Y₂AuO₂ in I4/mmm | MACE-MPA-0 (machine-learned potential) | elastic constant C44 3.53 GPa | ν_VRH 0.381 | longitudinal sound velocity v_l (polycrystalline) 3.758 km/s | S-wave velocity of the polycrystalline material 1.647 km/s | Debye temperature (elastic) 209.0 K
Ru₂Co₂Ni in P2/m, (001) in-plane biaxial strain of -3% | rev-vdW-DF2 | density of states within about 0.2 eV of the Fermi energy 1.259 states/eV per atom | spin polarization near E_F -26.07 % | largest on-site spin moment 1.682 Bohr magnetons
AgSn₂ in Fm3̄m | HSE06 hybrid DFT | lowest q = 0 optical phonon frequency ν_opt (minus sign if imaginary) 86.53 cm-1
Rb₂NaScCl₆ in Fm3̄m | HSEsol | calculated min. direct gap 5.501 eV | median optical transition energy E_med 11.50 eV
ilmenite MgSnO₃ | r2SCAN meta-GGA | largest normal-mode wavenumber at the simulation cell's Brillouin-zone center 640.0 cm-1
CuAlGe in F4̄3m | DFT-LDA | elastic constant C44 15.78 GPa | ν_VRH 0.450 | longitudinal sound velocity v_l (polycrystalline) 4.453 km/s | S-wave velocity of the polycrystalline material 1.344 km/s | Debye temperature (elastic) 181.0 K
Nb₃Ru in P4/mmm | TPSS | density of states within about 0.2 eV of the Fermi energy 0.672 states/eV per atom | mean Fermi velocity ⟨v_F⟩ 4.499 10⁵ m/s
AlIn3P2AsSb in P1 | PBEsol+D3 (remark: doubtful: it includes the strain energy of another functional's geometry) | enthalpy of formation -0.21 eV/atom
In₅Sn in C2/m | HSE12s | density of states within about 0.2 eV of the Fermi energy 0.400 states/eV per atom
CaZnTa2N2O4 in I-42m | r2SCAN meta-GGA | volume per atom 11.7 Å³/atom
YCr₂SiP in I4mm | HSE06 hybrid DFT (remark: not the ground state) | calculated bandgap energy 0.00 eV
Ag2HgGeTe4 in I-42m | HSE06 hybrid DFT | calculated min. direct gap 0.255 eV